Computed values

We ran LDA (VWN) on SrRh₄P₃ (space group P4/mmm, #123) and found that its density of states within about 0.2 eV of the Fermi level is 0.353 states/eV per atom.
We ran rMS-RPBEl on Ta5WMn4 (space group P4/mmm) (at 3 GPa) and found that its density of states within about 0.2 eV of the Fermi level is 0.491 states/eV per atom.
When Ti₂PtNi (space group P2₁/m, #11) is calculated with r2SCAN, the density of states within about 0.2 eV of the Fermi level is 0.877 states/eV per atom.
When CuGe (space group Immm, #71) is calculated with r2SCAN, the density of states within about 0.2 eV of the Fermi level is 0.317 states/eV per atom and the mean Fermi velocity is 8.124 10⁵ m/s.